GGA-PBE gives the (11-20) surface of AlNbN2 (space group R-3m) (4.3 Å film) a work function φ of 3.92 eV.

PBE+D4 predicts that the (110) surface of Ag2Cu2Al (space group I4mm) (8.4 Å film) has a work function φ of 4.57 eV.

GGA-PBE predicts that the (11-20) surface of CoCu (space group P-6m2) (6.1 Å film) has a work function φ of 4.15 eV.

DFT-LDA predicts that the (11-20) surface of CrMoCN (space group P3m1) (7.0 Å film) (remark: doubtful) has a work function φ of 4.59 eV.

GGA-PBEsol predicts that the (100) surface of HfTa4C5 (space group C2/m) (13.7 Å film) has a work function φ of 4.46 eV.

PBE+D3(BJ) predicts that a freestanding sheet of Ca2FeO3Cl (space group P4/nmm) (2 layers) has a work function φ of 4.75 eV.

GGA-PBEsol gives the (11-20) surface of EuGe2-type BaSi2 (6.1 Å film) a work function φ of 2.98 eV.

r2SCAN meta-GGA gives the (111) surface of VIr3 (space group Pm-3m) (6.6 Å film) a work function φ of 5.35 eV.

HSE06 hybrid DFT gives the (11-20) surface of ZrBeSi (space group P63/mmc) (5.6 Å film) a work function φ of 4.31 eV.

DFT-LDA predicts that the (110) surface of TiTaRu2 (space group P4/mmm) (6.5 Å film) has a work function φ of 4.87 eV.

r2SCAN meta-GGA predicts that the (100) surface of CuBiOTe (space group P4/nmm) (6.0 Å film) has a work function φ of 3.64 eV.

r2SCAN meta-GGA gives a neutral Te-on-Cr antisite in a sheet of GeCrTe3 (30-atom cell) a work function φ of 4.41 eV.